Computed values

Zn₃SSeTe in #156, neutral Te-site vacancy, 24-atom cell, from the pure elements
functional: DFT-PBE
defect formation enthalpy ΔHf: 2.6 eV

K₄BePAs in #160, neutral Be-on-P antisite, 28-atom cell, from the pure elements
functional: DFT-PBE
defect formation enthalpy ΔHf: 4.5 eV

ordered Mg₀.₅Cd₀.₅S in #156, neutral S-site vacancy (next to 1 Cd and 3 Mg), 36-atom cell, from the pure elements
functional: DFT-r2SCAN
defect formation enthalpy ΔHf: 4.0 eV

LaRu₂Al₂B in #123, neutral Ru-on-Al antisite, 24-atom cell, from the pure elements
functional: PET-OMat-S (machine-learned potential)
defect formation enthalpy ΔHf: 2.1 eV

SnSi₂ in #8, neutral Si-site vacancy (next to 1 Si and 3 Sn), 30-atom cell, Sn-rich
functional: DFT-PBEsol
remark: doubtful: it includes the strain energy of another functional's geometry
defect formation enthalpy ΔHf: 2.2 eV

ordered Si₀.₅Ge₂.₅N₄ in #6, neutral N-site vacancy (site 3 of 8), 28-atom cell, from the pure elements
functional: DFT-PBEsol
remark: doubtful
defect formation enthalpy ΔHf: 2.5 eV

ordered Hf₀.₅Ti₀.₅Ga₂ in #119, neutral Hf-on-Ga antisite (next to 6 Ga, 2 Hf and 4 Ti), 24-atom cell, from the pure elements
functional: DFT-PBEsol
defect formation enthalpy ΔHf: 1.1 eV

elpasolite cesium sodium yttrium fluoride in #225, neutral Cs-site vacancy, 30-atom cell, from the pure elements
functional: DFT-PBE
defect formation enthalpy ΔHf: 6.4 eV

cobalt gallate in #227, neutral interstitial Li, 28-atom cell, from the pure elements
functional: DFT-r2SCAN
remark: doubtful: it includes the strain energy of another functional's geometry
defect formation enthalpy ΔHf: 0.6 eV

Sc₃AlO₆ in #146, neutral interstitial F, 40-atom cell, from the pure elements
functional: DFT-PBEsol
defect formation enthalpy ΔHf: 0.6 eV

BaPbZr₂O₆ in #38, neutral Ba self-interstitial, 30-atom cell, from the pure elements
functional: MACE-MPA-0 (machine-learned potential)
defect formation enthalpy ΔHf: 0.4 eV

WSSe, neutral S-site vacancy in a sheet, 36-atom cell, from the pure elements
functional: SevenNet-l3i5 (machine-learned potential)
defect formation enthalpy ΔHf: 2.6 eV